First-principles data

## In3Ga2As4Sb in R3m, no. 160
DFT-PBEsol results
elastic tensor component C44: 24.48 GPa
Poisson's ratio (Voigt–Reuss–Hill average): 0.285
Vickers hardness (empirical model): 4.175 GPa
longitudinal acoustic velocity (polycrystalline average): 4.080 km s⁻¹
v_t (polycrystal): 2.235 km s⁻¹
θ_D from elastic constants: 246.8 K

## CsRbCdZrO4 in I-4, no. 82
r2SCAN+D3(BJ) results
direction-averaged optical dielectric constant: 3.195
static refractive index n(0) averaged over directions: 1.787
birefringence (n_e − n_o): -0.045